First-principles data

Formula, Space group, Functional, Remark, Result
TlErS2(0001)/Ta3N5(001) interface, -, r²SCAN+rVV10 with HSE06 band edges, 4f levels left out, VBO (TlErS2 − Ta3N5) 1.29 eV; CBO (TlErS2 − Ta3N5) 0.869 eV
InAs0.9375Sb0.0625/In0.0625Ga0.9375Sb on InAs(001), -, HSE06 + spin-orbit coupling, -, CBO (In0.0625Ga0.9375Sb − InAs0.9375Sb0.0625) 0.845 eV; VBO (InAs0.9375Sb0.0625 − In0.0625Ga0.9375Sb) -0.541 eV; computed energy gap of InAs0.9375Sb0.0625 0.212 eV; computed energy gap of In0.0625Ga0.9375Sb 0.516 eV
Hf(10-11) on a BiTaO4(010) substrate, -, r²SCAN+rVV10, -, shortest interatomic distance across the interface 1.99 Å; interfacial dipole shift 1.89 eV
Pnma YCrO3(100) on F-43m ZnS(110), -, r²SCAN+rVV10, -, work of separation 1.26 J/m^2; shortest interatomic distance across the interface 2.01 Å; interfacial dipole shift -0.907 eV
AlGaAs (Al fraction 0.4375)/Al0.25Ga0.75As0.8125P0.1875 heterostructure on a (001) GaAs0.25P0.75 substrate, -, HSE06 + spin-orbit coupling, -, CBO (Al0.25Ga0.75As0.8125P0.1875 − Al0.4375Ga0.5625As) 0.0573 eV; VBO (Al0.4375Ga0.5625As − Al0.25Ga0.75As0.8125P0.1875) -0.000762 eV; computed energy gap of Al0.4375Ga0.5625As 1.68 eV; computed energy gap of Al0.25Ga0.75As0.8125P0.1875 1.74 eV
GaSb/In0.125Ga0.875As0.4375Sb0.5625 on In0.125Ga0.875As0.4375Sb0.5625(001), -, HSE06 + spin-orbit coupling, -, CBO (In0.125Ga0.875As0.4375Sb0.5625 − GaSb) -0.486 eV; VBO (GaSb − In0.125Ga0.875As0.4375Sb0.5625) 0.325 eV; computed energy gap of GaSb 0.700 eV; computed energy gap of In0.125Ga0.875As0.4375Sb0.5625 0.538 eV
4H-SiC–DyTaO4 interface, -, r²SCAN, a learned potential made the glass, gate insulator density ρ_ins 7.96 g/cm^3; high-frequency dielectric constant of the insulator 3.93
LiTa3O8(010)/CaSb2O6(11-20) interface, -, r²SCAN+rVV10 with HSE06 band edges, -, VBO (LiTa3O8 − CaSb2O6) 0.456 eV; CBO (LiTa3O8 − CaSb2O6) 0.557 eV
CsLaCdSe3, "Cmcm, #63", r²SCAN+rVV10, -, formation enthalpy -1.65 eV per atom
CaAl4O7(100) on a monoclinic Al2O3(100) substrate, -, r²SCAN+rVV10, -, work of separation 0.793 J/m^2; shortest interatomic distance across the interface 1.90 Å; interfacial dipole shift -0.906 eV
Fm-3m TiN(100) on Fm-3m Li3Sb(100), -, r²SCAN+rVV10 with HSE06 band edges, this method failed a lab check: a barrier's change between two metals on one substrate, electron Schottky barrier 0.840 eV; hole Schottky barrier 0.189 eV
Ge3Te2Se, P-3m1, HSE, -, "minimum vertical separation between the two lowest conduction bands near the CBM (HSE06, up to 5 eV) 0.16 eV"
"Pbcn AlTaO4(010) on P42/mnm GeO2(100), fit 2", -, r²SCAN+rVV10 with HSE06 band edges, -, VBO (AlTaO4 − GeO2) 1.42 eV; CBO (AlTaO4 − GeO2) 2.66 eV
Im-3m Nb(100) on P-62m Pd2Ge(10-11), -, r²SCAN+rVV10, -, work of separation 3.92 J/m^2; shortest interatomic distance across the interface 2.62 Å; contact potential difference V_CPD -0.984 eV
Ba2MgAsP, "Cmc2_1, #36", r²SCAN, -, formation enthalpy -1.24 eV per atom
fcc Co(100) on a TiO2(112) [I4_1/amd] substrate, -, r²SCAN+rVV10, -, shortest interatomic distance across the interface 1.94 Å; interfacial dipole shift -0.882 eV
"TiAl3(101) on a Cu(111) substrate, coincidence cell 4", -, r²SCAN+rVV10, -, work of separation 3.27 J/m^2; shortest interatomic distance across the interface 2.31 Å; contact potential difference V_CPD -0.495 eV
CH/ZrS2 heterobilayer, -, r²SCAN+rVV10 with HSE06 band edges, "unreliable, as it has next to no gap; this method failed a lab check: barrier for holes", VBO (ZrS2 − CH) -1.09 eV
KAgO(110)/AlInN2(110) [wurtzite (10-10)] interface, -, r²SCAN+rVV10 with HSE06 band edges, -, VBO (KAgO − AlInN2) -1.19 eV; CBO (KAgO − AlInN2) -0.744 eV
LiZn(100) on a PbZrO3(001) substrate, -, r²SCAN+rVV10, this method failed a lab check: work of separation, work of separation 1.23 J/m^2
"P6/mmm TiB2(10-12) on P63/mmc Mg(10-11), fit 3", -, r²SCAN+rVV10, -, work of separation 2.66 J/m^2; shortest interatomic distance across the interface 2.30 Å; contact potential difference V_CPD 1.28 eV
In2Se3-oct/ZrSe2 heterobilayer, -, r²SCAN+rVV10, -, binding energy per unit area 13.3 meV Å⁻²; interlayer distance 3.44 Å; dipole-induced potential step at the interface 0.0107 eV
Ni(100) on a SrTiN2(001) substrate, -, r²SCAN+rVV10, -, shortest interatomic distance across the interface 1.94 Å; interfacial dipole shift 2.87 eV
"P63mc GaN(10-10) on P-31m CaSb2O6(11-20), fit 2", -, r²SCAN+rVV10 with HSE06 band edges, -, VBO (GaN − CaSb2O6) 1.91 eV; CBO (GaN − CaSb2O6) 0.307 eV